With SCAN+rVV10, we obtain for ScPTe [P4/nmm] a formation enthalpy of -1.05 eV per atom.
Calculations on sodium hydroselenide [P2_1/m, monoclinic] with PET-MAD-S 1.6 (machine-learned potential) yield a lowest q = 0 optical phonon frequency ν_opt (minus sign if imaginary) of 53.10 cm-1.